RbPt(SO4)2 [P-1] | r2SCAN meta-GGA | average on-site force constant of Rb: 28 N/m | average on-site force constant of Pt: 473 N/m | average on-site force constant of S: 1126 N/m | average on-site force constant of O: 361 N/m